(110)-oriented Al1 Mn3 surface [Fm3̄m, no. 225], 4.0-Å-thick slab
functional: LDA
remark: not the ground state; doubtful: it includes the strain energy of another functional's geometry
γ_surf: 2.7 J/m2

(112̄0)-oriented Ca1 S1 Sr1 Te1 surface [R3m, no. 160], 8.8-Å-thick slab
functional: PBE
γ_surf: 0.6 J/m2

(010)-oriented B1 Co1 Fe1 surface [Ima2, no. 46], 7.6-Å-thick slab
functional: PET-OMat-S (machine-learned potential)
γ_surf: 3.2 J/m2

(112̄0)-oriented Mg1 N2 Sn1 surface [P3m1, no. 156], 3.5-Å-thick slab
functional: vdW-DF2
remark: doubtful: it includes the strain energy of another functional's geometry
γ_surf: 1.2 J/m2

(100)-oriented N2 Nb1 Ta1 surface [Amm2, no. 38], 4.4-Å-thick slab
functional: PW91
remark: doubtful: it includes the strain energy of another functional's geometry
γ_surf: 3.0 J/m2

(001)-oriented Co2 Fe2 Mn1 surface [C2/m, no. 12], 8.9-Å-thick slab
functional: PET-OMat-S (machine-learned potential)
γ_surf: 2.7 J/m2

(010)-oriented Fe1 Sb2 surface [Pnnm, no. 58], 16.1-Å-thick slab
functional: r2SCAN
remark: doubtful
γ_surf: 1.1 J/m2

GeSi3C [Cm], (010) surface, 7.1 Å film
functional: PBEsol
γ_surf: 1.3 J/m2

(001)-oriented Al1 N2 Sc1 surface [I4₁/amd, no. 141], 6.3-Å-thick slab
functional: PBEsol
γ_surf: 1.5 J/m2

Ti3N2 [R-3c], (0001) surface, 7.2 Å film
functional: r2SCAN
γ_surf: 3.1 J/m2

(001)-oriented rutile-type ZrO₂ surface [P4₂/mnm, no. 136], 8.1-Å-thick slab
functional: PBE
remark: doubtful: it includes the strain energy of another functional's geometry
γ_surf: 1.8 J/m2
lab value: ZrO2 (amorphous): mean surface energy 0.7 J/m² (surface enthalpy, derived from experimental data)

(010)-oriented Al1 As2 In2 Sb1 surface [Imm2, no. 44], 6.4-Å-thick slab
functional: PBE
remark: doubtful: it includes the strain energy of another functional's geometry
γ_surf: 0.5 J/m2

Cd3ZnS2Se2 [Cm], (010) surface, 8.3 Å film
functional: PET-OMAD-S (machine-learned potential)
γ_surf: 0.3 J/m2

VMoN2 [P-6m2], (11-20) surface, 5.6 Å film
functional: PET-MAD-S 1.6 (machine-learned potential)
γ_surf: 2.9 J/m2

Ni2InSb [Pmn21], (100) surface, 3.8 Å film
functional: AM05
γ_surf: 1.2 J/m2

(101̄0)-oriented Al3 Pt2 surface [P3̄m1, no. 164], 7.3-Å-thick slab
functional: rSCAN
remark: doubtful: it includes the strain energy of another functional's geometry
γ_surf: 2.0 J/m2

alpha-CsCl [Pm-3m], (110) surface, 11.2 Å film
functional: LDA
γ_surf: 0.2 J/m2

(111)-oriented face-centered cubic Al surface, 20.9-Å-thick slab
functional: MS2
γ_surf: 0.9 J/m2
lab value: Al (Fm-3m): mean surface energy 0.98 J/m² (crystal-vapor)

(112̄0)-oriented wurtzite CdTe surface [P6₃mc, no. 186], 6.9-Å-thick slab
functional: PBE+D3(BJ)
remark: doubtful: it includes the strain energy of another functional's geometry
γ_surf: 0.4 J/m2

InGaP2 [Pmn21], (100) surface, 4.0 Å film
functional: PBE
γ_surf: 0.4 J/m2

(010)-oriented Ge1 N4 Si2 surface [P2₁/m, no. 11], 4.4-Å-thick slab
functional: revPBE+D3
remark: doubtful: it includes the strain energy of another functional's geometry
γ_surf: 2.8 J/m2

(110)-oriented B1 ZrN surface, 9.7-Å-thick slab
functional: PBEsol
remark: doubtful: it includes the strain energy of another functional's geometry
γ_surf: 2.8 J/m2

(112̄0)-oriented C1 Nb1 Ta1 surface [P3m1, no. 156], 6.2-Å-thick slab
functional: PET-OMAD-S (machine-learned potential)
γ_surf: 3.4 J/m2

(010)-oriented As1 In4 P3 surface [Cm, no. 8], 10.5-Å-thick slab
functional: PET-MAD-S 1.6 (machine-learned potential)
γ_surf: 0.6 J/m2

ZrGa3 [I4/mmm], (100) surface, 7.8 Å film
functional: r2SCAN
remark: doubtful: it includes the strain energy of another functional's geometry
γ_surf: 1.6 J/m2

(112̄0)-oriented As2 Ca1 Cd2 surface [P3̄m1, no. 164], 4.5-Å-thick slab
functional: PBE
γ_surf: 0.5 J/m2

(112̄0)-oriented Mo1 N1 surface [P6₃/mmc, no. 194], 4.2-Å-thick slab
functional: PBE
remark: doubtful: it includes the strain energy of another functional's geometry
γ_surf: 2.4 J/m2

(001)-oriented Co1 Fe1 Si4 surface [C2/m, no. 12], 12.9-Å-thick slab
functional: PBEsol
remark: doubtful: the reference from which the result counts may be unsound
γ_surf: 2.2 J/m2

(100)-oriented Nb1 O5 V1 surface [Pmn2₁, no. 31], 3.7-Å-thick slab
functional: r2SCAN
remark: doubtful: it includes the strain energy of another functional's geometry
γ_surf: 0.6 J/m2

(010)-oriented Ag1 Ca2 Zn1 surface [Amm2, no. 38], 8.1-Å-thick slab
functional: PET-MAD-S 1.6 (machine-learned potential)
γ_surf: 0.7 J/m2

Au2In3Sn [R3m], (11-20) surface, 9.3 Å film
functional: PET-OMAD-S (machine-learned potential)
γ_surf: 0.6 J/m2

(001)-oriented GdFeO3-type YTiO₃ surface, 10.4-Å-thick slab
functional: MACE-MPA-0 (machine-learned potential)
γ_surf: 1.0 J/m2